Calculated properties

When an Ag_{C} center in cubic diamond (carbon) (charge 0, spin 3/2, about Td symmetry, nucleus: C with 4 C at 1.52 to 1.54 Å, 5.06 Å from the atom with the most spin, mean of 12 alike) is calculated with DFT-HSE06, the A_iso(¹³C) is 2.13 MHz, the ¹³C anisotropic hyperfine parameter b (A∥ = a + 2b) is 0.46 MHz, the Voronoi spin population of the atom is 0.008 electrons, the atomic s spin population ρ_s (PAW sphere) is 0.001 electrons and the local p-channel spin population (PAW-sphere projection) is 0.005 electrons.
We ran DD-PBE0 on HSE06 geometries on B on Si's site next to Ge on Si's site in 4H-SiC (P63mc) (4H polytype, charge 0, spin 1/2, on the hexagonal site of Si and the hexagonal site of Si, about C1 symmetry, nucleus: C with 4 Si at 1.88 to 1.89 Å, 2.96 Å from the atom with the most spin) and found that its A_iso(¹³C) is 12.0 MHz, its ¹³C anisotropic hyperfine parameter b (A∥ = a + 2b) is 4.86 MHz and its Voronoi spin population of the atom is 0.043 electrons.